Computed values

When Zn7S4Se3 (R3m) (R3m order with 14% unlike pairs) is calculated with PBE0 (remark: doubtful: it includes the strain energy of another functional's geometry), the energy relative to the R3m order with 29% unlike pairs is -0.150 meV/atom.
When Mg3Zn4O7 (R3m, no. 160) (ordering with R3m symmetry, 43% of pairs unlike) is calculated with DFT (PBEsol) (remark: doubtful: it includes the strain energy of another functional's geometry), the energy relative to the R3m order with 29% unlike pairs is -1.157 meV/atom.